DFT results

Calculations on C incorporated on the O sublattice (C<sub>O</sub>) in alpha-alumina in R-3c (charge +3, spin 1/2, about C1 symmetry, nucleus: O with 1 C at 1.43 Å and 3 Al at 1.95 to 2.07 Å, 1.43 Å from the atom with the most spin) with r²SCAN on HSE06 geometries yield a quadrupole coupling eQVzz/h of ¹⁷O of -7.77 MHz and a net spin on the atom (in its Voronoi cell) of 0.066 electrons.
Calculations on the reaction cod* + O* → cyclo[CCH2CH2CHCHCH2CH2CH]* + OH* on Ir(211) (cod: 1,5-cyclooctadiene) with RPBE//rev-vdW-DF2 yield an activation barrier from the separately adsorbed reactants of 1.55 eV.
With RPBE//rev-vdW-DF2, we obtain for the reaction Al(C2H5)3Cl* + RhCl2* → Al(C2H5)2Cl* + Rh(C2H5)Cl2* on Al/Rh-terminated RhAl(110) (remark: this method puts whole depositions too far uphill) a reaction energy (each species adsorbed separately) of -0.57 eV.
With r²SCAN ΔSCF on r²SCAN+rVV10 geometries, we obtain for a C atom (in C4H12NOSi; bonded to 3 H and C; one of 2 alike) of the adsorbed product of the step O-SiH2(NEt2)* + N2O → O-SiH(NEt2)(OH)* + N2 (earlier: SiH2(NEt2)2 binds at O-H and loses NEt2 as HNEt2) on α-cristobalite SiO<sub>2</sub>(101) with 4.9 Q³ silanols/nm² (θ = 0.61 nm⁻²) (remark: not checked against measurements; the product may have lower forms) a core-level C 1s binding-energy shift (relative to C bonded to 3 H and C in gaseous SiH2(NEt2)2) of 0.05 eV, an initial-state part of the C 1s shift (relative to C bonded to 3 H and C in gaseous SiH2(NEt2)2) of 0.48 eV and a final-state (screening) part of the C 1s shift (relative to C bonded to 3 H and C in gaseous SiH2(NEt2)2) of -0.43 eV.
With r²SCAN+rVV10, we obtain for the band of the Mo-Cl stretch of Cl bonded to Mo (mixed with the skeletal bend at Mo bonded to Cl, two O and Si; one mode per cell) at the reacting site after the step Si-H* + MoO2Cl2 → Si-MoO2Cl* + HCl on dimerized Si(100) slab (2×1 reconstruction, one terminal H per dimer atom) (1.2 nm² supercell) (remark: not checked against measurements; this method's intensities are noisy on Si and Ge, and weak ones by twofold or more; the product may have lower forms) an infrared intensity (per cell, field normal to the surface) of 12 km/mol.
Calculations on zinc blende Al0.83Sc0.17N with compensating vacancies on 2.08% of the cation sites and compensating vacancies on 2.08% of the N sites (stress-free, one quasi-random Al39Sc8N47 cell) with LDA yield a lattice constant a of 4.422 Å.
Calculations on an O atom (neighbours Ga at 1.87 Å (which has 5 O), Ga at 1.88 Å (5 O), Zn at 2.01 Å (5 O)) in amorphous indium gallium zinc oxide with an atomic ratio of In:Ga:Zn = 1:2:1 (defect-free, melt-quenched sample 1, broadened by 1 eV, energy scale aligned to the experimental peak of ZnO) with r²SCAN with a full core hole (remark: such values missed their lab check; a learned potential made the glass) yield an onset of the O K-edge absorption (where the cross-section reaches 0.25 Mb) of 531.83 eV, a centroid of the O K-edge absorption (over 528 to 548 eV) of 539.16 eV, a peak energy of the O K-edge absorption (1st of 5 peaks) of 533.7 eV, a peak energy of the O K-edge absorption (2nd of 5 peaks) of 536.7 eV, a peak energy of the O K-edge absorption (3rd of 5 peaks) of 539.3 eV and a peak energy of the O K-edge absorption (4th of 5 peaks) of 543.2 eV.
Calculations on an inhibitor layer of 1-hexene (bound by BuCHCH2 → C6H11* + ½ H2) on Cu (111), bare (1.48 nm² surface unit cell) with rev-vdW-DF2//r²SCAN+rVV10 (remark: r2SCAN+rVV10 missed its lab check on layers' densities and losses; the full layer is unfavourable at 200 °C and 100 Pa) yield a reaction energy per added molecule (from 2 to 2.7 per nm²) of 0.20 eV and a reaction energy per added molecule (from 2.7 to 3.4 per nm²) of 0.67 eV.
With r²SCAN with HSE06 band edges, we obtain for Ti incorporated on the Hf sublattice (Ti<sub>Hf</sub>) in ferroelectric orthorhombic hafnium oxide (remark: such peaks were too low in GaN; this method missed its lab check on levels) an emission peak if radiative (hole capture at charge -1) of 3.03 eV.
With PBEsol + Landauer transport, we obtain for the Σ33 (225)[1-10] symmetric tilt grain boundary in fcc Ag (remark: the same calculation in r2SCAN missed its lab check; may include another fault beside the boundary; a lower structure may exist; may depend on the cell's size; the boundary changed form in its last relaxation) a specific resistance of 0.100 fΩ m², a mean electron reflection probability of 7.99 % and a Landauer conductance per area of 0.7984 ×10¹⁵ S/m².
Calculations on a free-standing (110) film of 3 cation layers cut from zinc blende (F-43m) ZnO (indexed on a 4.5 × 4.5 × 4.5 Å cell, bare) with r²SCAN+rVV10 (remark: not checked against measurements) yield a mean bond length of O bound to 3 cations (at the surface) of 1.90 Å and a mean Bader charge of O bound to 3 cations (at the surface) of -1.21 e.
With PBEsol ΔSCF on r²SCAN+rVV10 geometries, we obtain for an N atom (in N2; bonded to N, and to Ru of the surface) of reacted N2O (split into N2 (on Ru) and O (on Ru)) on bare Ru(0001) (coverage 0.99 per nm²) (remark: other products may be lower) a core-level N 1s binding energy (from the Fermi level, calibrated to one measured line) of 400.31 eV.
Calculations on an O atom (neighbours Ga at 1.81 Å (which has 3 O), Zn at 1.98 Å (4 O), In at 2.11 Å (5 O); 3.19 Å from the defect) at an O vacancy (charge +1; the missing O was bonded to 1 In, 1 Ga and 1 Zn; nearest metals Ga at 1.9 Å, Zn at 2.4 Å, In at 2.5 Å, Zn at 2.9 Å and In at 3.5 Å) in amorphous indium gallium zinc oxide with an atomic ratio of In:Ga:Zn = 4:2:3 with r2SCAN (remark: a learned potential made the glass; it may ionize in a larger cell; this form is never the stable one in HSE06) yield a net s spin on the atom (in its PAW sphere) of 0.007 electrons and a net p spin on the atom (in its PAW sphere) of 0.048 electrons.
With harmonic transition-state theory on RPBE//rev-vdW-DF2, we obtain for CH<sub>2</sub>CHC* ⟶ CHCHC* + H* at the Si-terminated (011) facet of IrSi (lattice constants b < a < c) a log10 of the forward rate constant in s⁻¹ (200 °C) of 4.1, a log10 of the forward rate constant in s⁻¹ (300 °C) of 5.6, a log10 of the forward rate constant in s⁻¹ (400 °C) of 6.7 and a log10 of the backward rate constant in s⁻¹ (300 °C, per site at unit coverages) of 7.2.
With r²SCAN with semicore states, we obtain for an O atom (bonded to 1 In, 1 Ga and 2 Zn at 1.88 to 2.38 Å) in amorphous indium gallium zinc oxide with an atomic ratio of In:Ga:Zn = 3:1:2 (defect-free, melt-quenched sample 7) (remark: such values missed their lab check; a learned potential made the glass) a quadrupole coupling C_Q of ¹⁷O of 2.65 MHz.
With r2SCAN, we obtain for Cl on the Si site at the (101) twin boundary in C54 TiSi<sub>2</sub> (Γ = 1/0.80 atoms/nm², orthorhombic axes labelled so that a < b < c) (remark: not checked against measurements) a segregation energy from a substitutional site in bulk TiSi2 (negative if bound) (most stable site) of 0.05 eV.
Calculations on graphene-supported In_5 cluster (adsorption only, no surface reaction) with r²SCAN+rVV10 (remark: this method missed its lab check) yield an energy of the heaped or upright form less the flat-lying form of -0.03 eV.
Calculations on rs-MgO (16-f.u. supercell, 5 Mg replaced with Be) (most stable configuration found, fully relaxed, P1 symmetry, pseudocubic a ≤ b ≤ c, clamped single-domain values at 0 K) with LDA (remark: the same calculation in r2SCAN+rVV10 missed its lab check; the rock-salt cell is probably only metastable; r2SCAN+rVV10 misses the rise in permittivity seen in real (Be,Mg)O films) yield a mean static permittivity of 9.75, a static permittivity along a of 9.53, a static permittivity along b of 9.70 and a static permittivity along c of 10.0.
Calculations on the reaction Ti(N(CH3)2)Cl2* → Ti(N(CH3)2)Cl* + Cl* on N/Ti-terminated TiN(100) with r²SCAN+rVV10//rev-vdW-DF2 (remark: this method puts whole depositions too far uphill) yield a reaction energy (each species adsorbed separately) of 0.62 eV.
With B2GP-PLYP-D3(BJ)//ωB97X-D3(BJ), we obtain for the gas-phase dissociation HfCl2(NMe2)2 → HfCl2(NMe2) + NMe2 (remark: not checked against measurements) a bond dissociation energy at 0 K of 4.25 eV.
With r2SCAN, we obtain for migration of the Na interstitial in gallium arsenide (path: the lowest for long-range travel, charge +1) a migration barrier of 1.01 eV.
Calculations on W(CO)(NO)(g) dissociating to W(CO)(g) and NO(g) with r²SCAN-D4//ωB97X-D3(BJ) (remark: not checked against measurements; a ground state's spin is unsure) yield a bond dissociation energy at 0 K of 3.83 eV.
Calculations on a Zn atom (bonded to 4 O; 3.95 Å from the defect) at an O vacancy holding two H (charge 0; as two H on metals; the missing O was bonded to 2 In and 2 Zn; nearest metals Zn at 1.8 Å, Zn at 2.0 Å, In at 2.2 Å, Ga at 3.4 Å and Ga at 3.5 Å) in a-InGaZnO<sub>4</sub> (cooling rate 270 K/ps) with HSE06 on r²SCAN geometries (remark: such values missed their lab check; a learned potential made the glass; includes a lasting rearrangement of the glass) yield a quadrupole coupling C_Q of ⁶⁷Zn of -14.7 MHz.
Calculations on Si–N bond cleavage by F⁻ in the silicon nitride cluster model Si(OH)<sub>3</sub>-NHSiH<sub>3</sub> in aqueous solution (no further explicit waters, etchant at 1 mol/L, associative path) with PBE0-D3(BJ)/SMD//B3LYP-D4 (remark: this method missed its lab check; with so few waters the separated reactants lie too high, so the etchant seems too reactive; ωB97M-V's Si-N barriers are far below those from measured etch rates) yield a Gibbs energy barrier at 25 °C (largest rise from the reactants or any minimum reached first) of 70.7 kJ/mol and a log10 of the Eyring rate per bond in s⁻¹ (25 °C, 1 mol/L of etchant) of 0.4.
With RPBE-D3//r²SCAN+rVV10, we obtain for SiMeCl3 adsorbed on hydroxylated monoclinic ZrO2(-111), with 4.5 bridging OH per nm² (coverage 0.75 × 10¹⁴ cm⁻², molecular state) (remark: not checked against measurements; partly dissociated, with a bond stretched by over 18%; at best metastable, as a reacted form is lower in r2SCAN+rVV10; a bond of the surface opens) an adsorption energy (negative if bound) of -1.15 eV.
With r2SCAN, we obtain for Si substituting for Al at the (211) twin boundary in θ-CuAl2 (substituting for Al 1.5 Å from the boundary plane, one solute atom per 0.74 nm²) (remark: not checked against measurements) a segregation energy from a substitutional site in bulk CuAl2 (negative if bound) of 0.03 eV.
Calculations on Mo in Im-3m (in shear on (110) along [1-11], other stresses relaxed) with RPBE (remark: not checked against measurements) yield an engineering shear strain at the peak stress of 19 %.
Calculations on a Ru interstitial (Ru<sub>i</sub>) in alpha-germanium selenide with r²SCAN+rVV10 yield a distance from the Ru atom to its nearest neighbour, Ge (charge +2) of 2.35 Å, a distance from the Ru atom to its nearest neighbour, Ge (charge 0) of 2.38 Å, a distance from the Ru atom to its nearest neighbour, Ge (charge -1) of 2.36 Å and a distance from the Ru atom to its nearest neighbour, Ge (charge -2) of 2.35 Å.
With B2GP-PLYP-D3(BJ)//ωB97X-D3(BJ), we obtain for the gas-phase dissociative electron attachment e⁻ + InH(OEt) → InH + OEt⁻ (remark: not checked against measurements) a thermochemical threshold energy at 0 K of 0.24 eV.
With PBEsol, we obtain for antisite mixing between the sublattices of Al<sub>3</sub>Ir in P6<sub>3</sub>/mmc (long-range order parameter S = 0.75, with 1 fully ordered and 0 fully disordered) (remark: the perfect host distorts too; the lattice partly rebuilt itself on relaxing) a shortest distance from Ir to the nearest Ir of 2.67 Å, a shortest distance from Ir to the nearest Al of 2.34 Å and a shortest distance from Al to the nearest Al of 2.47 Å.
Calculations on cyclic CH<sub>2</sub>CH<sub>2</sub>CH<sub>2</sub>CHCH adsorbed on the Si-terminated HfSi(210) surface (lattice parameters b < c < a) with rev-vdW-DF2 (remark: this method missed its lab check on binding energies) yield a harmonic free energy of adsorption at 10 Pa (200 °C) of 0.31 eV, a harmonic free energy of adsorption at 10 Pa (300 °C) of 0.56 eV and a harmonic free energy of adsorption at 10 Pa (400 °C) of 0.81 eV.
Calculations on gaseous IrHCl (name: chlorohydridoiridium) with binary-encounter-Bethe (BEB) theory on Hartree-Fock orbitals with an ωB97M-V threshold (remark: not checked against measurements; Hartree-Fock's electronic state may differ from DFT's) yield a total electron-impact ionization cross section at 70 eV of 9.84 Å², a total electron-impact ionization cross section at 100 eV of 9.51 Å², a total electron-impact ionization cross section at 200 eV of 7.53 Å², a total electron-impact ionization cross section at 500 eV of 4.43 Å² and a total electron-impact ionization cross section at 1000 eV of 2.68 Å².